First-principles data

Al8Mo3 (C2/m), Cl on Al's site, the 4i Al site whose nearest neighbor is Al at 2.68 Å, cell with β = 101° by r²SCAN → ΔV_rel, 220-site supercell 3.7 Å^3, shortest defect–Mo distance 2.49 Å, Cl defect-atom offset from the site center, Δr 0.29 Å, shortest defect–Al distance 2.40 Å
B1 magnesium monoxide, Pt_Mg, lowest-energy structure taken separately for each charge by DD-r²SCAN (remark: not checked against measurements) → relaxation volume of the defect with charge 0 7.5 Å^3
Al3Ir (P63/mmc), interstitial C by r²SCAN (remark: the lattice has imaginary phonons in one or more functionals; may depend on the cell's size) → ΔV_rel, 192-site supercell 7.0 Å^3, shortest defect–Al distance 1.94 Å, Bader charge of the C defect atom -3.00 e
β-gallium sesquioxide, Li_Ga-Cl_O associate, lowest-energy structure taken separately for each charge by r²SCAN (remark: not checked against measurements) → relaxation volume of the defect with charge 0 9.1 Å^3